Computed values

r2SCAN+rVV10 run on m-ZrO2 (-111) slab in vacuum (P21/c, 6 cation layers), bare, doped with 1 N for O and 1 F for O per 44 Å² cell, dopants in the middle layers (remark: not checked against measurements) finished: shortest interatomic distance between F and N = 4.01 angstrom, average bond vector change in regions remote from the dopants = 0.02 angstrom
HISS run on monoclinic HfO2 (P21/c), vacancy of O next to interstitial H, on the O site with 3 Hf neighbours at a mean 2.08 Å, net spin 1 μB at charge +2 and 0 μB at charge +1, in a metastable form at charge +2 (remark: one charge is never the lowest (negative U); the pair isn't bound at some charges; such values missed their lab check) finished: Franck–Condon energy EFC in final charge state +2, from the ground-state geometry of initial charge state +1 = 0.98 eV, mean number of phonons emitted (Huang–Rhys factor) on relaxing in charge state +2 from the charge +1 geometry = 30, effective phonon energy at charge +2, +2/+1 configuration coordinate = 27 meV, Franck–Condon energy EFC in final charge state +1, from the ground-state geometry of initial charge state +2 = 1.45 eV, mean number of phonons emitted (Huang–Rhys factor) on relaxing in charge state +1 from the charge +2 geometry = 44, effective phonon energy at charge +1, +2/+1 configuration coordinate = 29 meV
r2SCAN+rVV10 run on amorphous Si3N4 with 4.3 NH2 and 4.3 NH per nm², band of the antisymmetric N-H stretch of hydrogen-bonded NH2 bonded to Si (one mode per cell) at the reacting site after the step N-H* + HfCl4 → N-HfCl3* + HCl, 1.2 nm² cell (remark: such values missed their lab check in r2SCAN+rVV10; one small patch, and a learned potential made the glass; the product may have lower forms) finished: harm. freq. = 3622 1/cm, harmonic band position after H → D exchange = 2670 1/cm
dielectric-dependent r2SCAN hybrid on r2SCAN geometries run on cubic AsGa (F-43m), Ge_Ga at the perfect screw dislocation, Burgers vector 1/2⟨110⟩, line along ⟨110⟩, core structure: glide set, reconstructed with a double period, one defect per 16.0 Å of line (remark: the same calculation in r2SCAN missed its lab check in Si) finished: dislocation binding energy of the defect with charge +1, positive if attractive = 0.41 eV
LAK on r2SCAN geometries run on amorphous Ga-Zn-O with Ga:Zn = 1:2, Ga atom (bonded to 4 O; 3.98 Å from the defect) at an O vacancy (charge +2; the missing O was bonded to 4 Zn; nearest metals Zn at 1.9 Å, Zn at 2.1 Å, Zn at 2.4 Å, Zn at 3.0 Å and Zn at 3.3 Å) (remark: such values missed their lab check; a learned potential made the glass) finished: ⁷¹Ga quadrupole coupling C_Q (eQV_zz/h) = -11.3 MHz
r2SCAN+rVV10 run on amorphous SiO2 of low density, reaction Si-O + H2 → Si-H + H-O of one molecule with one Si-O bond, at one 1.62 Å bond picked for a low transition state, with the attacked Si bonded to 4 O, and the leaving O to 2 Si at an angle of 129° to the bond (remark: not checked against measurements; the glass is a bond-switching model) finished: E(pre-reaction complex) − E(empty glass) − E(free molecule) = -0.09 eV
r2SCAN+rVV10 run on hydroxylated Al2O3(0001) of the α phase, with 15.3 bridging OH groups per nm², reaction O-H* + (O)2InMe* → (O)3In* + CH4 (later ligand exchange; following O-H* + InMe3 → O-InMe2* + CH4 and then O-H* + O-InMe2* → (O)2InMe* + CH4; the grafted In is bonded to two O and one OH of the surface), lateral cell size 1.37 nm² finished: calculated gap between the highest occupied and lowest unoccupied levels of the unreacted thin slab (surface states included) = 4.57 eV, calculated thin-slab band gap including surface states at the transition state = 3.98 eV, calculated HOMO–LUMO gap of the thin slab after reaction (including surface states, any gaseous by-product removed) = 3.60 eV
HSE06 run on wurtzite AlN (P6_3mc), O_N-Sc_Al complex, ground-state configuration in each charge state (remark: not checked against measurements) finished: formation energy change ΔE_form at the VBM for defect charge -1 and a -1.5% hydrostatic change in cell volume = 246 meV, formation energy change ΔE_form at the VBM for defect charge -1 and a +1.5% hydrostatic change in cell volume = -244 meV, change in defect formation energy at -2% biaxial strain in the (001) plane for charge state -1, with the Fermi level at the VBM = 546 meV, change in defect formation energy at +2% biaxial strain in the (001) plane for charge state -1, with the Fermi level at the VBM = -594 meV, strain-induced shift in formation energy for the lowest-energy defect orientation, uniaxial stress along [100], -1% strain, q = -1, EF = E_VBM = 98 meV, strain-induced shift in formation energy for the lowest-energy defect orientation, uniaxial stress along [100], +1% strain, q = -1, EF = E_VBM = -116 meV